Q: What does r2SCAN meta-GGA give for As at the Ga site near the cation-terminated In0.5Ga0.5As(001) interface with Al2O3 on top (0.6 Å deep in In0.5Ga0.5As, from interface 1 at its cation-terminated top (001) face bordering Al2O3) (remark: one site in one model; the same calculation in HSE06 missed its lab check)?
A: The (+2/0) charge transition level above the VBM of In0.5Ga0.5As is 0.10 eV.